* wet-etch step in which HF and H3O⁺ in water jointly break the Si-Ge bond of the SiGe cluster model SiH2(GeH3)-GeH3, 3 additional explicit water molecules, 1 M preassociated etchant, associative pathway: ωB97M-V/SMD//B3LYP-D4 (remark: this method missed its lab check; no saddle was found, so a constrained structure stands in for it) E_elec rel. to isolated reactants (TS1, Si-F formation/H transfer) 40.9 kJ mol⁻¹, electronic energy of TS2 (Si-Ge bond cleavage) relative to the separated reactants 72.2 kJ mol⁻¹
* aqueous cleavage of the Ge-Ge bond of Ge(OH)2-Ge on an edge of a ten-atom cage cut from germanium and capped with H, as on a (100) face (a cluster model of germanium) by water, in neat water with 3 additional explicit waters, direct route without adduct formation: ωB97M-V/SMD//B3LYP-D4 (remark: this method missed its lab check; no saddle was found, so a constrained structure stands in for it) electronic energy of the first transition state relative to the separated reactants (Ge-O forms and Ge-Ge breaks) 84.7 kJ/mol
* wet-etch cleavage of the Hf–O bond of Hf(OH)3–OY(OH)2(H2O) (doped/mixed HfO2 cluster model) by HF(aq) with H3O⁺(aq), reactants plus 3 explicit H2O, preformed etchant complex conc. 1 M, incoming group attaches to the metal first: ωB97M-V/SMD//B3LYP-D4 (remark: this method missed its lab check; includes the metal's uptake of water; the metal may hold too few waters; forms with a further bridge, which can be much lower, were left out) Eel(TS1, Hf-F formation) − Eel(separated reactants) -272.9 kJ mol⁻¹, relative electronic energy of TS2 (H transfer, separated reactants as zero) -266.0 kJ mol⁻¹
* the aqueous cleavage of the Si-Ge bond of Si(GeH3)(OH)2-GeH3 (a cluster model of SiGe) by water, 3 further explicit waters, in pure water, associative path: ωB97M-V/SMD//B3LYP-D4 (remark: this method missed its lab check) Eel(TS1, Si-O formation) − Eel(separated reactants) 2.3 kJ mol⁻¹, first-intermediate (adduct) electronic energy relative to the free reactants 0.4 kJ mol⁻¹, electronic energy ΔEel of the second TS (H transfer with rupture of the Si–Ge bond) referenced to the infinitely separated reactants 32.9 kJ mol⁻¹, INT2 electronic energy relative to infinitely separated reactants (bond broken, new substituent on the central atom) -1.5 kJ mol⁻¹, TS3 electronic energy (H transfer, vs. free reactants) 9.7 kJ mol⁻¹
* HF-mediated scission, with H3O⁺ present, of the Ge-Ge σ bond in GeH(GeH3)2-GeH3 in water (cluster model of germanium), dissociative (D) path, 3 added explicit waters, 1 M preassembled etchant: ωB97M-V/SMD//B3LYP-D4 (remark: this method missed its lab check) electronic energy of the first transition state relative to the separated reactants (Ge-Ge breaks and 2 H transfers) 125.1 kJ/mol, electronic energy of the intermediate relative to the separated reactants (with the bond broken and nothing in its place) 71.7 kJ/mol, Eel(product complex) − Eel(separated reactants) -22.9 kJ mol⁻¹